r2SCAN run on A15 Nb3Ge, Au-on-Ge substitution (Au_Ge), 1/8 substitution finished: lattice constant a = 5.154 Å, average bond length at the dopant site (12 nearest neighbors) = 2.933 Å, relative variation of the volume per atom = 0.605 %
r2SCAN run on LiCa2NTe (#123) finished: lattice constant a = 4.888 Å, c = 4.269 Å
r2SCAN run on Sc4SbTe3 (#65), Sn-on-Sb substitution (Sn_Sb), 1/4 substitution finished: lattice constant a = 8.353 Å, b-axis lattice constant = 11.79 Å, c = 4.158 Å, average bond length at the dopant site (6 nearest neighbors) = 2.861 Å, relative variation of the volume per atom = 0.095 %
HSE06 run on InGa4BP6 (#8) finished: lattice constant a = 19.84 Å, b-axis lattice constant = 3.799 Å, c = 6.619 Å, density = 4.166 g/cm^3, average distance from each atom to its closest neighbor = 2.244 Å, conventional-cell β = 109.4 °
r2SCAN run on Zr-Co-Pd compound Zr4CoPd (#124) finished: lattice constant a = 6.492 Å, c = 5.471 Å, density = 7.637 g/cm^3, average distance from each atom to its closest neighbor = 2.699 Å, smallest interatomic separation = 2.692 Å
r2SCAN run on CaSc4Pd5 (P4/mmm) finished: lattice constant a = 3.337 Å, c = 16.75 Å, density = 6.694 g/cm^3, average distance from each atom to its closest neighbor = 2.835 Å, smallest interatomic separation = 2.758 Å
HSE06+D3 run on LaFCl2 (#63) finished: lattice constant a = 4.157 Å, c = 13.10 Å, density = 3.877 g/cm^3, average distance from each atom to its closest neighbor = 2.691 Å, average nearest-neighbor distance around F (CN = 3) = 2.400 Å
PBEsol run on Ti4V2C3N3 (#99), Cr-on-vanadium substitution (Cr_V) (next to 4 C and 2 N), 1/8 substitution (remark: doubtful: the cells may differ in a second way, such as a distortion that only some of them made, so their differences needn't come from the stated change) finished: lattice constant a = 2.955 Å, c = 12.65 Å, average bond length at the dopant site (6 nearest neighbors) = 2.091 Å, relative variation of the volume per atom = -0.094 %
r2SCAN run on Ta2Ru3Si2 (R3m), Pt substituting for Ru (site 1 of 3), 1 in 12 finished: lattice constant a = 4.230 Å, c = 20.90 Å, average bond length at the dopant site (11 nearest neighbors) = 2.768 Å, relative variation of the volume per atom = 0.804 %
PBEsol run on Ru-Co-Ag compound RuCo4Ag3 (#1) finished: lattice constant a = 2.620 Å, b-axis lattice constant = 4.886 Å, c = 8.878 Å, density = 10.36 g/cm^3, average distance from each atom to its closest neighbor = 2.474 Å, average nearest-neighbor distance around Co (CN = 12) = 2.566 Å
r2SCAN+rVV10 run on titanium manganese telluride (TiMnTe4) (#164), Sn-on-Ti substitution (Sn_Ti), 1/4 substitution finished: lattice constant a = 3.951 Å, c = 12.33 Å, average bond length at the dopant site (6 nearest neighbors) = 2.924 Å, relative variation of the volume per atom = 2.522 %
r2SCAN run on barium palladium bismuth phosphide (BaPd4BiP2) (#123), Sb-on-Bi substitution (Sb_Bi), 1/4 substitution finished: lattice constant a = 4.175 Å, c = 9.750 Å, average bond length at the dopant site (8 nearest neighbors) = 2.746 Å, relative variation of the volume per atom = -0.861 %
r2SCAN run on CdZn3Si2O8 (#44), Ge-on-Si substitution (Ge_Si), 1/4 substitution finished: lattice constant a = 5.741 Å, b-axis lattice constant = 5.934 Å, c = 8.662 Å, average bond length at the dopant site (6 nearest neighbors) = 1.921 Å, relative variation of the volume per atom = 1.790 %
PBEsol run on V3Co5 (Cmmm) finished: lattice constant a = 6.832 Å, b-axis lattice constant = 7.215 Å, c = 3.537 Å
r2SCAN run on Y4CSeS2 (#10), B-on-S substitution (B_S) (site 2 of 2), 1/8 substitution finished: lattice constant a = 6.718 Å, b-axis lattice constant = 3.866 Å, c = 6.792 Å, average bond length at the dopant site (6 nearest neighbors) = 2.710 Å, relative variation of the volume per atom = -0.298 %
r2SCAN run on Y8Pt3PSe4 (#166) finished: lattice constant a = 8.049 Å, c = 20.80 Å
r2SCAN run on V-Ir compound VIr3 (#221), Sb-on-vanadium substitution (Sb_V), 1/8 substitution finished: lattice constant a = 3.828 Å, average bond length at the dopant site (12 nearest neighbors) = 2.780 Å, relative variation of the volume per atom = 1.494 %
r2SCAN+D3(BJ) run on MoReS4 (Pm) finished: lattice constant a = 6.392 Å, b-axis lattice constant = 3.099 Å, c = 11.26 Å
r2SCAN run on Cs3Cl2Br (#164), S-on-Br substitution (S_Br), 1/4 substitution finished: lattice constant a = 5.003 Å, c = 12.37 Å, average bond length at the dopant site (6 nearest neighbors) = 3.604 Å, relative variation of the volume per atom = -0.394 %
r2SCAN run on SiC2N4 (#224), Ir-on-Si substitution (Ir_Si), 1/8 substitution finished: lattice constant a = 6.703 Å, average bond length at the dopant site (4 nearest neighbors) = 1.901 Å, relative variation of the volume per atom = 2.796 %
r2SCAN run on tin silicide (Sn3Si5) (#25) finished: lattice constant a = 4.104 Å, b-axis lattice constant = 4.142 Å, c = 11.82 Å
r2SCAN run on hafnium nitride (Hf4N5) (#87) finished: lattice constant a = 7.159 Å, c = 4.408 Å
r2SCAN run on α-Zn3P2 (P42/nmc), Sb substituting for P (site 1 of 3), 1 in 16 finished: lattice constant a = 8.086 Å, c = 11.40 Å, average bond length at the dopant site (4 nearest neighbors) = 2.564 Å, relative variation of the volume per atom = 1.941 %
PBEsol run on Co3Pd2 (P-6m2) finished: lattice constant a = 2.612 Å, c = 20.80 Å